Computed values

an intermediate of the gas-phase ligand exchange TiH3I + BH3 → TiH4 + BH2I, singlet, with both the old and the new bonds; ωB97X-D3(BJ); B-I distance (bond that the reaction forms) 2.26 Å; B-I Mayer bond order (bond that the reaction forms) 0.86